First-principles data

Task: estimate the r2SCAN result for the (010) surface of α-SrCN2 (Pnma) (ending in SrCN2 over SrCN2).
Answer: outward relaxation of surface Sr atoms relative to the slab center -0.18 Å, outward relaxation of surface C atoms relative to the slab center -0.11 Å and outward relaxation of surface N atoms relative to the slab center -0.12 Å

Task: estimate the r2SCAN+rVV10 result for the (10-11) face of trigonal Zn2SrSb2 (P-3m1, trigonal) (Zn-terminated, with Sb beneath).
Answer: outward relaxation of surface Zn atoms relative to the slab center -0.77 Å

Q: What does r2SCAN give for the (0 0 1) face of orthorhombic Zn4Au4La3 (Immm, orthorhombic) (Au-terminated, with 2 Zn beneath)?
A: The outward relaxation of surface Au atoms relative to the slab center is -0.32 Å.

Q: What does r2SCAN give for the (0 1 0) face of monoclinic YSrBS4 (P21/m, monoclinic) (S-terminated, with SrYBS2 beneath)?
A: The outward relaxation of surface S atoms relative to the slab center is -0.15 Å.

Task: estimate the r2SCAN+rVV10 result for the (101) surface of Ca2As (I4/mmm) (ending in half a plane of Ca over Ca and As).
Answer: outward relaxation of surface Ca atoms relative to the slab center 0.44 Å

Q: What does r2SCAN give for the (1 1 -1) face of monoclinic YAgC2O6 (C2/c, monoclinic) (O-terminated, with CO, O, Ag, O and YCO2 beneath)?
A: The outward relaxation of surface O atoms relative to the slab center is -0.79 Å.

Task: estimate the r2SCAN result for the (100) surface of CaNi5Si2 (Immm) (ending in CaNi5Si2 over CaNi5Si2).
Answer: outward relaxation of surface Ca atoms relative to the slab center 0.16 Å and outward relaxation of surface Si atoms relative to the slab center 0.08 Å

Q: What does r2SCAN give for the (11-20) face of rhombohedral PtPbF6 (R-3m, rhombohedral) (terminated by 2 F, with PbPtF2 beneath)?
A: The outward relaxation of surface F atoms relative to the slab center is 0.02 Å.

Task: estimate the r2SCAN result for the (0001) face of rhombohedral Ir2RhY4 (R-3m, rhombohedral) (Y-terminated, with Ir beneath).
Answer: outward relaxation of surface Y atoms relative to the slab center -0.05 Å

Task: estimate the r2SCAN+U result for the (11-20) face of rhombohedral MnSrF6 (R-3m, rhombohedral) (terminated by 2 F, with SrMnF2 beneath).
Answer: outward relaxation of surface F atoms relative to the slab center 0.05 Å

Q: What does r2SCAN give for the (0 0 1) face of monoclinic Cu2BiBa2S5 (C2/m, monoclinic) (terminated by half a plane of Bi, with S beneath)?
A: The outward relaxation of surface Bi atoms relative to the slab center is -0.15 Å.

Q: What does r2SCAN+rVV10 give for the (0 1 0) face of monoclinic NdTlP2S7 (P21/c, monoclinic) (S-terminated, with TlS beneath)?
A: The outward relaxation of surface S atoms relative to the slab center is 0.12 Å.

Task: estimate the r2SCAN result for the (010) surface of Sc5Al (Cmmm) (ending in Sc over Sc and ScAl).
Answer: outward relaxation of surface Sc atoms relative to the slab center -0.18 Å

Q: What does r2SCAN give for the (1 1 0) face of antiperovskite SnYb3O (Pm-3m, cubic) (terminated by half a plane of YbSnO, with 2 Yb beneath)?
A: The outward relaxation of surface Yb atoms relative to the slab center is 0.26 Å, the outward relaxation of surface Sn atoms relative to the slab center is -0.15 Å and the outward relaxation of surface O atoms relative to the slab center is -0.28 Å.

Q: What does r2SCAN+rVV10 give for the (011) surface of C12H10N2O4SZn (C2/c) (ending in H (out of CH3) over N (out of HNO), CH (out of C2H), C (out of C2H), H, HO (out of HNO), CH2 (out of CH3) and H)?
A: The outward relaxation of surface H atoms relative to the slab center is -0.29 Å.

Q: What does r2SCAN give for the (10-10) face of hexagonal TlTi2C (P63/mmc, hexagonal) (terminated by Tl (out of Ti2Tl), with 2 Ti (out of Ti2Tl) and 2 C beneath)?
A: The outward relaxation of surface Tl atoms relative to the slab center is 0.13 Å.